Computed values

* freestanding (111)-oriented cubic fluorite CeO$_{2}$ (Fm-3m) film 6 cation layers thick, pristine surface, (1×2) cell: r²SCAN+rVV10 (remark: not checked against measurements; the k-mesh can miss a band edge) electron affinity E$_{vac}$ − E$_{C}$ (bulk E$_{C}$, avg. of both faces) 4.50 eV
* unsupported (111) nanosheet comprising 5 cationic layers of c-ZrO$_{2}$ (Fm-3m), at +3% biaxial strain, bare, held to its symmetry: one-shot HSE06 on r²SCAN+rVV10 orbitals and geometries (remark: not checked against measurements; keeps its phase only while its symmetry is held; the k-mesh can miss a band edge) electron affinity E$_{vac}$ − E$_{C}$ (bulk E$_{C}$, avg. of both faces) 2.60 eV
* a free-standing (0001) film of 4 cation layers cut from hexagonal (P-3m1) La2O3, indexed on a 3.9 × 3.9 × 6.1 Å cell, 2×2 cell, with 3 NH3 taken up on each face per 53 Å² cell: r²SCAN+rVV10 (remark: not checked against measurements; sensitive to the arrangement of H; the k-mesh can miss a band edge) electron affinity E$_{vac}$ − E$_{C}$ (bulk E$_{C}$, avg. of both faces) -0.39 eV
* 6-cation-layer unsupported (101) slab of anatase TiO$_{2}$ (space group I41/amd), 2×1 cell, bare, 1 Mg on Ti sites and 1 O vacancy per 39 Å² cell, dopants in the outermost cation layer: one-shot HSE06 on r²SCAN+rVV10 orbitals and geometries (remark: not checked against measurements; one-shot gaps come out too wide in this compound; the k-mesh can miss a band edge) electron affinity χ on the dopant side 3.72 eV, far-side electron affinity 4.24 eV, computed VBM–CBM gap (counting any surface states) 4.1 eV
* a free-standing (100) film of 6 cation layers cut from monoclinic (P21/c) HfO2, with 1 × (3 O replaced by 2 N) on each face per 27 Å² cell: one-shot HSE06 on r²SCAN+rVV10 orbitals and geometries (remark: not checked against measurements; the k-mesh can miss a band edge) electron affinity E$_{vac}$ − E$_{C}$ (bulk E$_{C}$, avg. of both faces) 0.94 eV
* a free-standing (100) film of 6 cation layers cut from body-centred tetragonal (P42/mnm) ZnO, indexed on a 5.5 × 5.5 × 3.3 Å cell, 2×1 cell, with 4 H2O taken up on each face per 36 Å² cell: one-shot HSE06 on r²SCAN+rVV10 orbitals and geometries (remark: not checked against measurements; some molecules are loosely bound and turn easily; sensitive to the arrangement of H; the k-mesh can miss a band edge) electron affinity E$_{vac}$ − E$_{C}$ (bulk E$_{C}$, avg. of both faces) 4.33 eV